Computed values

PBE gives a 2D slab of Hf2SnS3Se3 (Cm) (2 layers) a conduction-band effective mass of 0.37 m_0.
r2SCAN+D3(BJ) predicts that ordered K2Se1.5S1.5 (P1) has a cell volume per atom of 28.5 Å³/atom.
vdW-DF-cx gives the TiMoSi2(100) surface (P21/m) (9.7 Å film) an electronic density of states near the Fermi level (within about 0.2 eV) of 0.701 states/eV per atom.
HSE06 gives SrZrO3 (Pnma) a theoretical energy band gap of 5.20 eV.
PBE0@PBE predicts that the NaCl(001) surface (8.4 Å film) has a theoretical energy band gap of 7.12 eV. In the lab, bulk NaCl (Fm-3m) shows a band gap of 9.0 eV (approximate value).
r2SCAN gives the ordered MgS0.6Te0.4(100) surface (I-4m2) (8.6 Å film) a theoretical energy band gap of 2.68 eV.
HSE06@PBE predicts that a neutral Sn antisite on the Zn site (site 2 of 2) in ordered ZnSn0.5Ge0.5O3 (R3) (40-atom cell) has a theoretical widest band gap in the vicinity of the Fermi level of 2.527 eV and a theoretical E_gap (HOMO-LUMO) of 0.807 eV.
PBE predicts that N at the O position (next to 1 Ga and 3 Mg) in AlGaMgO4 (R3m) (25% N) has a total spin moment ms of the cell of 1 μB and a largest local magnetic moment (spin contribution) of 0.651 μB.